First-principles data

formula, space group, case, theory, HSE06+SOC band gap of the bands used [eV]
BaNiC2, P41, "temperature: 600, bands: hse06, carriers: electrons, doping: 19", r²SCAN's bands fitted to HSE06's (with spin-orbit coupling), 1.60
MgAs2Te4, #166, "temperature: 300, bands: hse06, carriers: electrons, doping: 19", r²SCAN's bands fitted to HSE06's (with spin-orbit coupling), 0.66
BiNb3SbTe5, #42, "temperature: 600, bands: hse06, carriers: holes, doping: 19", r²SCAN's bands fitted to HSE06's (with spin-orbit coupling), 0.95
Sr2BiI, #227, "temperature: 900, bands: hse06, carriers: electrons, doping: 19", r²SCAN's bands fitted to HSE06's (with spin-orbit coupling), 1.01